Q: What does DFT (r2SCAN) give for PdGeSb (P2$_{1}$3)?
A: The density ρ is 8.01 g/cm^3, the E$_{coh}$ is 3.68 eV/atom and the DOS(E$_{F}$) is 0.544 per eV per atom.

Task: estimate the DFT (r2SCAN) result for IO3 (R-3).
Answer: density ρ 5.71 g/cm^3 and E$_{coh}$ 2.43 eV/atom

Q: What does DFT (r2SCAN) give for RhIrO4 (P21/c)?
A: The solar absorptivity of a planar surface is 62 % and the luminous transmittance in daylight (200 nm film) is 3 %.

Task: estimate the hybrid DFT (HSE06) result for SnSO$_{4}$ (Pnma).
Answer: calculated band gap E$_{g}$ 5.60 eV